DFT results

formula	space group	theory	remark	ΔE$_{f}$ [eV/atom]
Ca$_{4}$MnCoTa$_{2}$O$_{12}$	P$\bar{1}$	DFT-LDA	doubtful: it includes the strain energy of another functional's geometry	-3.1